DFT results

Hf3WSi8 (Amm2), substitutional tantalum on the hafnium site (TaHf) (site 2 of 2), 1-in-12 replacement
functional: r2SCAN
remark: doubtful: the cells may differ in a second way, such as a distortion that only some of them made, so their differences needn't come from the stated change
ΔE_sub: 0.77 eV

Ti3IrSi4 (Pm), Ge substituting for Si (site 1 of 4), 1 in 16
functional: PBEsol
ΔE_sub: 0.47 eV

RbAgO (I4/mmm), substitutional lead on the silver site (PbAg), 1-in-12 replacement
functional: r2SCAN
remark: doubtful: it includes the strain energy of another functional's geometry
ΔE_sub: 0.39 eV

GeSSe (C2), Si substituting for Ge, 1 in 12
functional: PET-OMat-S (machine-learned potential)
ΔE_sub: -0.73 eV

GaAlO3 (R-3), substitutional tin on the gallium site (SnGa), 1-in-8 replacement
functional: PBE
remark: doubtful
ΔE_sub: 3.08 eV

MoSeTe (P-6m2), substitutional bismuth on the selenium site (BiSe), 1-in-8 replacement
functional: LDA
remark: doubtful: it includes the strain energy of another functional's geometry
ΔE_sub: 1.90 eV

C15 CaAl2 (Fd-3m), Ge substituting for Al, 1 in 16
functional: RPBE+D3
ΔE_sub: -0.17 eV

SnSi5C6 (R3), substitutional antimony on the tin site (SbSn), 1-in-4 replacement
functional: PET-OMat-S+D3(BJ) (machine-learned potential)
ΔE_sub: 0.68 eV